hybrid DFT (HSE06) gives an interfacial Si dangling bond (C₃ back-bonds) at nitrided SiO₂ on polar 4H-SiC (0.7 Å into the 4H-SiC from interface 1, the Si face, (0001), of 4H-SiC against nitrided SiO2, total charge +1, reaction: Si-H + H in a bond of the channel → bare Si + H2) (remark: one path at one site in one model; the bonds that change differ from those named; this method missed its lab check) an energy of the initial state relative to the neutral dangling bond alone, H2 in the gas and a hole at the valence edge of 4H-SiC of -1.20 eV, an energy of the transition state relative to the neutral dangling bond alone, H2 in the gas and a hole at the valence edge of 4H-SiC of -0.56 eV and an energy of the final state relative to the neutral dangling bond alone, H2 in the gas and a hole at the valence edge of 4H-SiC of -1.67 eV.